Calculated properties

Within PBE0@PBE, a nanosheet of Ge2 Se1 Te1 (ΔL/L_0 = +2% along the in-plane direction orthogonal to a shortest lattice vector, other dimensions clamped) is found to have an ionization potential of 4.80 eV.

A nanosheet of Hf1 S2 Se2 Sn1 was studied in DFT-HSE06, where its ionization potential equals 6.22 eV.

A nanosheet of Bi1 Sb1 Se3 (+3% in-plane biaxial strain) was studied in SCAN, where its ionization potential equals 5.91 eV.

Within AM05, a sheet of ZrSe2 (on the lattice of SnSe2) is found to have an ionization potential of 5.66 eV.

Within PW91, a sheet of GeSSe (on the lattice of SnSSe) (remark: doubtful) is found to have an ionization potential of 6.32 eV.

Within DFT-PBE, a nanosheet of Ge1 Sb2 Te4 (remark: doubtful) is found to have an ionization potential of 4.60 eV.

Within HSE06@PBE, a nanosheet of S1 Se1 W1 (remark: doubtful) is found to have an ionization potential of 5.24 eV.

A sheet of Bi2S3 was studied in DFT-r2SCAN, where its ionization potential equals 6.65 eV.

Within HSE06@PBE, a nanosheet of Ge1 S1 (uniaxial strain ε_xx = -1.5%, x ∥ shortest lattice vector) is found to have an ionization potential of 5.60 eV.

Within DFT-PBE, a nanosheet of Bi2 Ge1 Te4 (remark: doubtful) is found to have an ionization potential of 4.63 eV.

Within DFT-r2SCAN, a nanosheet of Ca1 H4 Hg1 O4 is found to have an ionization potential of 4.63 eV.

A sheet of WMoSeS2Te (+0.8% uniaxial strain along a shortest lattice vector) was studied in HSE06@PBE (remark: doubtful), where its ionization potential equals 6.14 eV.

Within DFT-PBE, a sheet of AgP2BiSe6 (-1.5% biaxial strain in its plane) (remark: doubtful) is found to have an ionization potential of 5.67 eV.

A nanosheet of Cu2 S4 W1 was studied in WC, where its ionization potential equals 5.68 eV.

Within DFT-HSE06, a nanosheet of Bi1 I6 Sb1 (uniaxial strain ε_xx = +1%, x ∥ shortest lattice vector) is found to have an ionization potential of 6.86 eV.

A sheet of WMoTe4 was studied in DFT-PBEsol, where its ionization potential equals 4.86 eV.

A nanosheet of Pt1 S2 Se2 Zr1 (+0.8% in-plane biaxial strain) was studied in HSE06@PBE (remark: doubtful), where its ionization potential equals 6.33 eV.

Within DFT-PBEsol, a nanosheet of Hf1 Se6 Ti1 Zr1 (+2.4% in-plane biaxial strain) is found to have an ionization potential of 5.59 eV.

Within DFT-PBE, a nanosheet of Hf1 S4 Zr1 is found to have an ionization potential of 6.58 eV.

A sheet of WMo3SSe7 (-2% biaxial strain in its plane) was studied in PBE+SOC (remark: doubtful), where its ionization potential equals 5.21 eV.

Within HSE06@PBE, a nanosheet of Bi2 Se3 is found to have an ionization potential of 6.34 eV.

A nanosheet of Br6 Cd1 Sn1 (at the lattice parameters of ZnSnBr6) was studied in LDA+U, where its ionization potential equals 6.98 eV.

A nanosheet of F1 Tl1 was studied in DFT (LDA), where its ionization potential equals 6.07 eV.

A sheet of HfSe2 (+2.4% uniaxial strain in its plane, at right angles to a shortest lattice vector, other dimensions held) was studied in DFT-PBEsol, where its ionization potential equals 5.52 eV.

Within PBE+D3(BJ), a nanosheet of In1 Se1 is found to have an ionization potential of 6.11 eV.

A nanosheet of S1 Se1 Sn4 Te2 was studied in rev-vdW-DF2 (remark: doubtful), where its ionization potential equals 4.51 eV.

A sheet of Cu2WS2Se2 (-0.8% biaxial strain in its plane) was studied in DFT (LDA) (remark: doubtful), where its ionization potential equals 5.75 eV.

Within DFT-HSE06, a sheet of CoCl2 (+1.2% biaxial strain in its plane) is found to have an ionization potential of 8.28 eV.

A nanosheet of Mo1 Se4 W1 was studied in RPBE, where its ionization potential equals 5.12 eV.

Within DFT-PBEsol, a nanosheet of Ge1 Sb2 Se1 Te3 (remark: doubtful: the k-points may have missed a band edge, or a crossing of bands) is found to have an ionization potential of 4.99 eV.

Within HSE03, a nanosheet of F12 Mn1 Sb2 is found to have an ionization potential of 9.85 eV.

Within DFT-PBEsol, a nanosheet of Mo1 S1 Se1 (+4.8% in-plane biaxial strain) is found to have an ionization potential of 5.46 eV.